Calculated properties

Crystal, Space group, Case, Functional, Remark, Result, measured
Bi4CdO12Zn, Pm, +0.8% biaxial strain in the (100) plane, PBE, -, volume 14.6 Å³/atom, -
N8Sc7Y, P2/m, -, PBEsol, -, shortest distance from Y to its first shell of neighbours 2.322 Å; longest distance from Y to its first shell of neighbours 2.329 Å, -
PtPdGeSi, Cc, -, PBEsol, -, density of states within about 0.4 eV of the Fermi level 0.261 states/eV per atom; energy relative to the Pm order -10.31 meV/atom, -
BrNdO, Cmme, "+1.5% uniaxial strain along [100], other dimensions held", MACE-MPA-0 (machine-learned potential), -, "energy relative to the unstrained cell 2.050 meV/atom; uniaxial stress, positive in tension 2.083 GPa", -
LaYN2, P4/mmm, -, LDA, "doubtful: differences from other cells or methods may come from unequal k-meshes, smearings or other settings; without LO-TO splitting", highest zone-center phonon frequency 392 cm-1, -
CoCuTa, Imma, -, PET-OMat-S (machine-learned potential), -, volume 13.2 Å³/atom, -
RhZr2, I4/mcm, -0.75% biaxial strain in the (001) plane, PBEsol+SOC, -, theoretical band gap 0.00 eV, "unstrained RhZr2 (I4/mcm): band gap = 0 eV (a metal, no gap)"
SnSi3Ge4, Amm2, -, PBEsol, -, volume 22.9 Å³/atom, -